DFT results

The reaction [CHO2]* + Ru(tmm)(CO)3 → [CHO2]Ru(tmm)(CO)2* + CO (Ru(tmm)(CO)3 = tricarbonyl(trimethylenemethane)ruthenium) at a full inhibitor layer of HCOOH (bound by HCOOH + OH* → CHO2* + H2O; 4.1 per nm²) on amorphous SiO2 with 4.1 OH/nm² (1.45 nm² cell) was studied in r2SCAN+rVV10 (remark: an unconfirmed saddle; one patch of a glass that a learned potential made; the slab has a lower form), where its d_TS(Ru–O), reacting atoms equals 2.71 Å and its d_TS(Ru–C), reacting atoms equals 2.74 Å. Within r2SCAN+rVV10, the reaction [C5H13O2Si]* + Ru(tmm)(CO)3 → [C5H13O2Si]Ru(tmm)(CO)2* + CO (Ru(tmm)(CO)3 = tricarbonyl(trimethylenemethane)ruthenium) at a full inhibitor layer of trimethoxy(propyl)silane (bound by Si(nPr)(OMe)3 + H* → SiC5H13O2* + CH4O; 2.0 per nm²) on amorphous TiO2 with 4.1 OH/nm² (1.46 nm² cell) (remark: an unconfirmed saddle; one patch of a glass that a learned potential made) is found to have a d_TS(Ru–O), reacting atoms of 2.73 Å and a d_TS(Ru–C), reacting atoms of 2.70 Å. The reaction RuO4 → RuO3* + O* at a full inhibitor layer of butanoic acid (bound by nPrCOOH → C4H7O2* + ½ H2; 6.1 per nm²), less one molecule per cell, on bare Cu(111) surface (1.48 nm² cell) was studied in r2SCAN+rVV10 (remark: the inhibitors move aside, over an unknown barrier), where its d_TS(Ru–O), reacting atoms equals 2.59 Å, its d_TS(Ru–Cu), reacting atoms equals 2.55 Å and its d_TS(O–Cu), reacting atoms equals 1.89 Å. Within r2SCAN+rVV10, the reaction Ru(tmm)(CO)3 → Ru(tmm)(CO)2* + CO (Ru(tmm)(CO)3 = tricarbonyl(trimethylenemethane)ruthenium) at a full inhibitor layer of butylphosphonic acid (bound by BuPO3H2 + OH* → PC4H10O3* + H2O; 3.3 per nm²), less one molecule per cell, on amorphous HfO2 with 6.7 OH/nm² (1.19 nm² cell) (remark: an unconfirmed saddle; one patch of a glass that a learned potential made) is found to have a d_TS(Ru–O), reacting atoms of 2.66 Å and a d_TS(Ru–C), reacting atoms of 2.71 Å. Within r2SCAN+rVV10, the reaction [C2H3O2]* + Ru(tmm)(CO)3 → [C2H3O2]Ru(tmm)(CO)2* + CO (Ru(tmm)(CO)3 = tricarbonyl(trimethylenemethane)ruthenium) at a full inhibitor layer of acetic acid (bound by AcOH + OH* → C2H3O2* + H2O; 3.4 per nm²), less one molecule per cell, on amorphous WO3 with 4.1 OH per nm² (a model of tungsten's native oxide) (1.46 nm² cell) (remark: an unconfirmed saddle; one patch of a glass that a learned potential made) is found to have a d_TS(Ru–O), reacting atoms of 2.63 Å and a d_TS(Ru–C), reacting atoms of 2.76 Å. Within r2SCAN+rVV10, the reaction [C7H5O]* + Ru(EtCp)2 → EtCp* + [C7H5O]Ru(EtCp)* (Ru(EtCp)2 = bis(ethylcyclopentadienyl)ruthenium) at a full inhibitor layer of benzaldehyde (bound by benzaldehyde → C7H5O* + ½ H2; 2.5 per nm²), less one molecule per cell, on bare Ru(0001) surface (1.57 nm² cell) is found to have a d_TS(Ru–O), reacting atoms of 2.07 Å, a transition-state Ru···C separation, minimum of 6 reacting pairs of 2.34 Å and a reacting Ru-C distance at the transition state, longest of 6 of 4.89 Å. Within r2SCAN+rVV10, the reaction RuO4 → RuO3* + O* at a full inhibitor layer of N,N-dimethylaniline (bound by PhNMe2 → C8H10N* + ½ H2; 2.2 per nm²) on pristine TiN(100) (1.78 nm² cell) (remark: an unconfirmed saddle; its electronic state is in doubt) is found to have a d_TS(Ru–O), reacting atoms of 2.85 Å, a d_TS(Ru–Ti), reacting atoms of 3.34 Å and a d_TS(O–Ti), reacting atoms of 3.46 Å. The reaction Ru(tmm)(CO)3 → Ru(tmm)(CO)2* + CO (Ru(tmm)(CO)3 = tricarbonyl(trimethylenemethane)ruthenium) at a full inhibitor layer of acetylacetone (enol) (bound by Hacac + OH* → C5H7O2* + H2O; 3.1 per nm²), less one molecule per cell, on amorphous Ta2O5 with 4.7 OH per nm² (1.27 nm² cell) was studied in r2SCAN+rVV10 (remark: an unconfirmed saddle; one patch of a glass that a learned potential made; the slab has a lower form), where its d_TS(Ru–O), reacting atoms equals 2.78 Å and its d_TS(Ru–C), reacting atoms equals 2.84 Å.